Simulation summary

compound & space group & case & method & remark & result \\
\hline
trigonal Ge1 Mg1 N2 & P3m1 & - & PET-OMAD-S (machine-learned potential) & - & volume per atom 12 A^3/atom \\
orthorhombic Cu2 In1 Na1 O4 & Amm2 & - & PBEsol & - & formation enthalpy -0.9 eV/atom \\
tetragonal ordered Rb0.5Na0.5TaO3 & P4/mmm & - & PBE & - & bulk modulus 189 GPa \\
orthorhombic ordered Si0.25Ge0.75O2 & Immm & -1.5% biaxial strain in the (001) plane & HSE06@PBE & - & theoretical energy band gap 4.6 eV \\
monoclinic Bi1 S3 Sb1 & C2 & - & r2SCAN & - & orientationally averaged effective hole mass (harmonic average) 1.029 m_0 \\
Hf3NbN4 & C2/m & -1.2% biaxial strain in the (010) plane & PBE & - & DOS near E_F (about ±0.2 eV) 0.323 states/eV per atom; elastic strain energy 5.516 meV atom⁻¹; average in-plane stress (σ_xx + σ_yy)/2 (tensile > 0) -6.493 GPa \\
Re1 Se4 V1 & - & atomically thin sheet & LDA & - & electron effective mass 0.63 m_0 \\
Rb2Na2Se3S3 & Cm & - & PBE & without LO-TO splitting & ω_max(Γ) 417 cm⁻¹ \\